DFT results

ScNbPt<sub>2</sub>Sn<sub>2</sub> [#31] by r2SCAN (remark: signs depend on the cell's orientation) -> electro-optic tensor element r<sub>51</sub> 0.87 pm/V, electro-optic tensor element r<sub>13</sub> 0.83 pm/V, electro-optic tensor element r<sub>42</sub> -0.25 pm/V, electro-optic tensor element r<sub>23</sub> -0.23 pm/V, electro-optic tensor element r<sub>33</sub> 0.22 pm/V
SrTaO<sub>2</sub>N [#9] by r2SCAN (remark: signs depend on the cell's orientation) -> electro-optic tensor element r<sub>33</sub> 36.3 pm/V, electro-optic tensor element r<sub>11</sub> -29.4 pm/V, electro-optic tensor element r<sub>31</sub> -28.7 pm/V, electro-optic tensor element r<sub>51</sub> 26.1 pm/V, electro-optic tensor element r<sub>13</sub> 21.0 pm/V, electro-optic tensor element r<sub>21</sub> -19.2 pm/V
BaAg<sub>2</sub>SiSe<sub>3</sub>S [#1] by r2SCAN and r2SCAN+rVV10 (remark: signs depend on the cell's orientation) -> electro-optic tensor element r<sub>41</sub> -0.40 pm/V, electro-optic tensor element r<sub>42</sub> 0.39 pm/V, electro-optic tensor element r<sub>23</sub> 0.38 pm/V, electro-optic tensor element r<sub>63</sub> -0.34 pm/V, electro-optic tensor element r<sub>52</sub> 0.26 pm/V, electro-optic tensor element r<sub>51</sub> -0.25 pm/V
ordered MgSnAs<sub>0.5</sub>P<sub>1.5</sub> [#5] by r2SCAN and r2SCAN+rVV10 (remark: signs depend on the cell's orientation) -> electro-optic tensor element r<sub>32</sub> -2.31 pm/V, electro-optic tensor element r<sub>43</sub> -2.28 pm/V, electro-optic tensor element r<sub>12</sub> 2.20 pm/V, electro-optic tensor element r<sub>61</sub> 2.20 pm/V, electro-optic tensor element r<sub>41</sub> -2.10 pm/V, electro-optic tensor element r<sub>52</sub> -1.95 pm/V
Li<sub>3</sub>GaSiO<sub>5</sub> [#33] by r2SCAN (remark: signs depend on the cell's orientation) -> electro-optic tensor element r<sub>33</sub> 1.64 pm/V, electro-optic tensor element r<sub>42</sub> -0.55 pm/V, electro-optic tensor element r<sub>23</sub> -0.36 pm/V, electro-optic tensor element r<sub>51</sub> -0.27 pm/V, electro-optic tensor element r<sub>13</sub> -0.13 pm/V
Cu<sub>3</sub>NbSe<sub>2</sub>S<sub>2</sub> [#35] by r2SCAN (remark: signs depend on the cell's orientation) -> electro-optic tensor element r<sub>51</sub> -0.94 pm/V, electro-optic tensor element r<sub>13</sub> -0.80 pm/V, electro-optic tensor element r<sub>23</sub> 0.75 pm/V, electro-optic tensor element r<sub>42</sub> 0.69 pm/V, electro-optic tensor element r<sub>33</sub> 0.63 pm/V
BaAg<sub>2</sub>SiSeS<sub>3</sub> [#1] by r2SCAN (remark: signs depend on the cell's orientation) -> electro-optic tensor element r<sub>12</sub> 0.50 pm/V, electro-optic tensor element r<sub>41</sub> -0.39 pm/V, electro-optic tensor element r<sub>33</sub> -0.39 pm/V, electro-optic tensor element r<sub>42</sub> 0.36 pm/V, electro-optic tensor element r<sub>63</sub> 0.23 pm/V, electro-optic tensor element r<sub>61</sub> 0.06 pm/V
AlAsO<sub>4</sub> [#152] by r2SCAN (remark: signs depend on the cell's orientation) -> electro-optic tensor element r<sub>11</sub> -0.61 pm/V, electro-optic tensor element r<sub>41</sub> -0.19 pm/V